Simulation summary

Within scalar-relativistic LDA, an isolated pair of neutral Tc and Pd atoms (lowest electronic state found, spin-unrestricted) (remark: unlike r2SCAN's) is found to have a net number of unpaired spins (1 Å apart) of 1 and a net number of unpaired spins (1.6 Å apart) of 1. the reaction CH3C(N)NC(CH2)O* + O* → CH3C(N)NC(CH)O* + OH* on Cu(111) was studied in r2SCAN+rVV10//rev-vdW-DF2 (remark: not checked against measurements), where its reaction energy (each species adsorbed separately) equals 0.19 eV. Within LAK + Landauer transport, the Σ33 (225)[1-10] symmetric tilt grain boundary in fcc Ir (remark: the same calculation in r2SCAN missed its lab check) is found to have a specific resistance of 0.624 fΩ m², a mean electron reflection probability of 55.4 % and a Landauer conductance per area of 0.8882 ×10¹⁵ S/m². Bis(tert-butylimido)bis(dimethylamido)molybdenum adsorbed on a full inhibitor layer of ethanol (bound by EtOH → C2H5O* + ½ H2; 5.9 per nm²), less one molecule per cell, on clean molybdenum (110) surface (surface cell area 1.54 nm²) was studied in r2SCAN+rVV10 (remark: the reference layer relaxed to a lower form), where its shortest distance from the molecule's H to an inhibitor's H equals 2.26 Å, its height of the precursor's Mo above the undisturbed layer's top heavy atom equals 4.3 Å and its net Bader charge of the adsorbed molecule equals 0.01 e. An ordered monolayer of the silanetriol C6H7F9O3Si (O-H* + R-Si(OH)3 → O-Si(OH)2R* + H2O, R = 1H,1H,2H,2H-perfluorohexyl) on (0001)-oriented alpha-quartz SiO2 substrate with 9.7 geminal surface hydroxyls per nm² (2-molecule cell, 3.25 molecules/nm²) was studied in rev-vdW-DF2 (remark: this kind of calculation missed its lab check; such tilts were far too large; the silanes aren't cross-linked), where its mean tilt of the tails from the surface normal equals 6.5 degrees. H3O⁺-assisted cleavage of the Si–O bond by H3PO4 in water for the Si(OH)2F-OSi(OH)3 cluster model of SiO2 (extra explicit H2O: 3, etchant: 1 mol/L, preassociated, mechanism: associative, path: alternative to lowest found) was studied in r2SCAN-D4/SMD//B3LYP-D4 (remark: this method missed its lab check), where its Gibbs energy barrier at 25 °C (largest rise from the reactants or any minimum reached first) equals 50.5 kJ/mol. Within RPBE//rev-vdW-DF2, Rh(CH2CHCH2)2 adsorbed on Rh(111) already carrying 5.7 CO adsorbates per square nanometre (supercell area of 1.57 nm²) (remark: the same calculation in rev-vdW-DF2 missed its lab check on clean surfaces) is found to have a formation energy (against Rh(s), CH4(g) and H2(g)) of 7.46 eV. Within transition-state theory on CCSD(T)//PBE0-D3(BJ), the gas-phase reaction GeH3(OMe) → GeH2 + MeOH (remark: not checked against measurements) is found to have a log10 of the high-pressure rate constant in s⁻¹ (200 °C) of -12.5, a log10 of the high-pressure rate constant in s⁻¹ (300 °C) of -7.9 and a log10 of the high-pressure rate constant in s⁻¹ (400 °C) of -4.7. Within LAK ΔSCF on r2SCAN geometries, a Zn atom (with a share of the trapped electrons; neighbours O at 1.85, 1.88 and 1.95 Å; nearest metal In at 2.89 Å; 3.29 Å from the defect) at an O vacancy (charge 0; the missing O was bonded to 2 Ga and 1 Zn; nearest metals In at 2.1 Å, Zn at 2.1 Å, Ga at 2.2 Å, Ga at 2.9 Å and In at 3.2 Å) in InGaZnO4 with an amorphous structure (remark: not checked against measurements; a learned potential made the glass) is found to have a core-level Zn 2p binding-energy shift (relative to its element's mean in the defect-free film) of 0.37 eV. ZrO2:Ti (12.5 cat%) in the monoclinic P21/c phase (in-plane lattice fixed to the polar phase's (111) plane at -2% biaxial strain, most stable orientation of this phase, one Zr28Ti4O64 special quasirandom structure) was studied in r2SCAN+rVV10 (remark: the monoclinic phase is strongly distorted), where its effective coordination number of Ti equals 5.4, its mean bond length of Ti equals 1.966 Å, its effective coordination number of Zr equals 6.3, its mean bond length of Zr equals 2.118 Å, its effective coordination number of O equals 3.1 and its mean bond length of O equals 2.098 Å. a polar o-phase (Pca21) Hf0.5Zr0.5O2 (100) film with 6 layers of metal ions and vacuum on both sides (polar axis along c, alternating Hf and Zr planes, 2 HF adsorbed per 26 Å² surface cell on each side) was studied in r2SCAN+rVV10 (remark: not checked against measurements), where its mean bond length of OH bound to 2 cations (at the polarization's positive face) equals 2.12 Å and its mean Bader charge of OH bound to 2 cations (at the polarization's positive face) equals -0.63 e. Within optB88-vdW//rev-vdW-DF2, the surface reaction NH3* + O* → NH2* + OH* on the Si-terminated (112) surface of tetragonal MoSi2 (remark: the same calculation in rev-vdW-DF2 missed its lab check; the surface itself rearranges; the barrier may be too low, as DFT didn't follow the whole path; a lower minimum lies just before the saddle) is found to have an activation barrier from the separately adsorbed reactants of 0.23 eV.